Simulation summary

With r²SCAN, we obtain for the Y<sub>3</sub>Tl/amorphous HfSiO<sub>4</sub> interface (remark: a learned potential made the glass; this method failed a lab check: effective work function on HfO₂) an effective work function of 3.713 eV.
With r²SCAN, we obtain for the crystalline RuTc/amorphous ZrO<sub>2</sub> interface, interfacial oxygen 2 nm⁻² (remark: a learned potential made the glass; this method failed its lab check) an effective work function of 4.466 eV.
Calculations on the largely disordered Ti<sub>3</sub>Tl/amorphous ZrO<sub>2</sub> interface, interfacial oxygen 7 nm⁻² with r²SCAN (remark: a learned potential made the glass; this method failed its lab check) yield an effective work function of 3.690 eV.
With r²SCAN, we obtain for the AgTi/amorphous HfO<sub>2</sub> interface (remark: a learned potential made the glass; this method failed a lab check: effective work function on HfO₂) an effective work function of 3.599 eV.
Calculations on the In<sub>3</sub>Au/amorphous ZrO<sub>2</sub> interface with r²SCAN (remark: a learned potential made the glass; this method failed a lab check: effective work function on HfO₂) yield an effective work function of 3.983 eV.
Calculations on crystalline Pt3Al on amorphous HfO2 with 7 O/nm² between them with r²SCAN (remark: a learned potential made the glass; this method failed its lab check) yield an effective work function of 5.976 eV.
With r²SCAN, we obtain for the crystalline V<sub>3</sub>WN<sub>4</sub>/amorphous HfO<sub>2</sub> interface, interfacial oxygen 2 nm⁻² (remark: a learned potential made the glass; this method failed its lab check) an effective work function of 4.496 eV.
With r²SCAN, we obtain for the largely disordered Ti<sub>3</sub>Ba/amorphous ZrO<sub>2</sub> interface (remark: a learned potential made the glass; this method failed its lab check) an effective work function of 3.415 eV.
Calculations on the largely disordered AlMg/amorphous ZrO<sub>2</sub> interface, interfacial oxygen 4.5 nm⁻² with r²SCAN (remark: a learned potential made the glass; this method failed its lab check) yield an effective work function of 3.446 eV.
With r²SCAN, we obtain for crystalline Zn on amorphous Al2O3 with 2 O/nm² between them (remark: a learned potential made the glass; this method failed its lab check) an effective work function of 4.372 eV.
Calculations on the crystalline NbTiC<sub>2</sub>/amorphous Al<sub>2</sub>O<sub>3</sub> interface with r²SCAN (remark: a learned potential made the glass; this method failed its lab check) yield an effective work function of 4.190 eV.
With r²SCAN, we obtain for the MgNb/amorphous Al<sub>2</sub>O<sub>3</sub> interface (remark: a learned potential made the glass; this method failed a lab check: effective work function on HfO₂) an effective work function of 3.359 eV.